With r²SCAN+rVV10 shifted to the HSE06 gap, we obtain for C<sub>7</sub>H<sub>10</sub>ClN<sub>3</sub>O<sub>3</sub>S (P-1, no. 2) a refractive index for 589 nm light polarised at an angle of 15° to the a-axis of 1.59, a refractive index (589 nm, 14° from c) of 1.74 and a refractive index n at 17° from [010] (λ = 589 nm) of 1.85.